Calculated properties

## NbW₂Mo₄ [No. 69]
PBEsol+DMFT results
largest lasting moment of a d shell in the paramagnet: 0.069 μB
largest instantaneous moment of a d shell: 1.754 μB
mass enhancement of the quasiparticles: 1.073